{"compound": "Zr₂CN", "space_group": "R3̄m, #166", "method": "PBE", "DOS within ~0.2 eV of EF [states/eV per atom]": 0.249, "average vF [10⁵ m/s]": 8.271}
{"compound": "HfWTe₈", "space_group": "P422, #89", "method": "PBE", "unit-cell parameter a [angstrom]": 6.605, "lattice parameter c [angstrom]": 7.012, "density [g/cm^3]": 7.508, "average nearest-neighbor distance [angstrom]": 2.870, "minimum interatomic distance [angstrom]": 2.860}
{"compound": "tetrataenite (NiFe)", "system": "(101) surface plane, 8.2 Å slab", "method": "PBE", "work function Φ [eV]": 4.9}
{"compound": "magnesium titanium trioxide (MgTiO₃)", "system": "nanosheet", "method": "PBEsol", "ionization energy [eV]": 5.2}
{"compound": "gallium monoarsenide (GaAs)", "system": "(110) surface plane, 22.4 Å slab", "method": "PBEsol", "E_vac − E_CBM [eV]": 4.4, "lab value": "electron affinity = 4.07 eV (single crystal, (110) face, photoelectric threshold minus gap)"}
{"compound": "rock-salt LiCl", "space_group": "Fm-3m", "system": "(110) surface, 3.6 Å film", "method": "r2SCAN", "ionization energy [eV]": 7.4}
{"compound": "AlTaCSi", "space_group": "R3m, #160", "system": "neutral Si vacancy, vs. pure elements, 28 atoms/cell", "method": "MACE-MPA-0 (machine-learned potential)", "formation enthalpy [eV]": 0.7}
{"compound": "Ta₂W₂Mo₃ (110) surface", "space_group": "C2/m, #12", "system": "4.4 Å slab", "method": "PBEsol", "work function Φ [eV]": 4.5}
{"compound": "niobium(IV) sulfide (NbS₂)", "system": "neutral S vacancy in a sheet, 36-atom host supercell, Nb-rich regime", "method": "PET-OMat-S (machine-learned potential)", "formation enthalpy [eV]": 0.5}
{"compound": "Mn₂CoO₃ (001) surface", "space_group": "Immm, #71", "system": "4.5 Å slab", "method": "PBEsol", "average nearest-neighbor distance [angstrom]": 2.084, "slab thickness d between the centres of the outermost atoms [angstrom]": 2.902, "minimum interatomic distance [angstrom]": 2.068}
{"compound": "Ti₃Co₂NiSiGe₂", "space_group": "Pm, #6", "method": "vdW-DF-cx", "remark": "doubtful: it includes the strain energy of another functional's geometry", "formation energy referenced to the Amm2 phases of Ti₃Co₂NiSi₃ and Ti₃Co₂NiGe₃ [meV per atom]": 3.496}
{"compound": "half-Heusler ZrNiSn", "space_group": "F-43m", "system": "Cu substituting for Ni, 12.5% Cu", "method": "rSCAN", "remark": "doubtful", "net spin magnetisation per cell [Bohr magnetons]": 0.244, "max. atomic spin moment ms [Bohr magnetons]": 0.015}
{"compound": "TaMo₃Se₈", "space_group": "P6̄m2, #187", "system": "neutral Se-on-Mo antisite defect (site 2 of 2), vs. pure elements, 36 atoms/cell", "method": "PET-OMat-S (machine-learned potential)", "remark": "doubtful: it includes the strain energy of another functional's geometry", "formation enthalpy [eV]": 4.6}
{"compound": "Al₃NPAs (112̄0) surface", "space_group": "P3m1, #156", "system": "7.3 Å slab", "method": "PBE", "E_vac − E_CBM [eV]": 3.8}
{"compound": "Al4PAs2Sb", "system": "(11-20) film, about 8 Å thick (on the ordered crystal's own axes)", "method": "PBE", "E_vac − E_CBM [eV]": 4.2}
{"compound": "CoAg", "space_group": "R-3m", "system": "(11-20) surface, 6.7 Å film", "method": "PBE", "DOS within ~0.2 eV of EF [states/eV per atom]": 1.035, "degree of spin polarisation around EF [%]": -70.37, "max. atomic spin moment ms [Bohr magnetons]": 1.909}
{"compound": "orthorhombic osmium diboride", "method": "PBEsol", "DOS within ~0.2 eV of EF [states/eV per atom]": 0.207}
{"compound": "Sn₃GeO₈", "space_group": "C2/m, #12", "system": "Sn-site vanadium (site 1 of 2), 1/12 substitution", "method": "r2SCAN", "net spin magnetisation per cell [Bohr magnetons]": 1, "max. atomic spin moment ms [Bohr magnetons]": 0.821}
{"compound": "skippenite (Bi2Se2Te)", "space_group": "R-3m", "system": "sheet, 2 layers", "method": "PET-OMat-S+D3(BJ) (machine-learned potential)", "energy of cleavage [J m⁻²]": 0.4}
{"compound": "MgZnSe₂", "space_group": "R3̄m, #166", "method": "PBE", "unit-cell parameter a [angstrom]": 3.851, "lattice parameter c [angstrom]": 18.85}
{"compound": "scandium orthotantalate (ScTaO₄)", "space_group": "I4̄m2, #119", "system": "(100) surface plane, 7.8 Å slab", "method": "r2SCAN", "E_vac − E_CBM [eV]": 3.4}
{"compound": "Ga2AlAs3", "space_group": "Imm2", "system": "(100) surface, 8.0 Å film", "method": "PBE", "remark": "doubtful: it includes the strain energy of another functional's geometry", "surface formation energy [J m⁻²]": 0.6}
{"compound": "Si₄C₃Ge", "space_group": "Pm, #6", "method": "PBEsol", "unit-cell parameter a [angstrom]": 5.406, "b lattice parameter [angstrom]": 3.177, "lattice parameter c [angstrom]": 5.799}
{"compound": "WMo₂Si₆", "space_group": "C222, #21", "system": "neutral Si-on-W antisite defect, vs. pure elements, 36 atoms/cell", "method": "LDA", "remark": "doubtful: it includes the strain energy of another functional's geometry", "formation enthalpy [eV]": 4.4}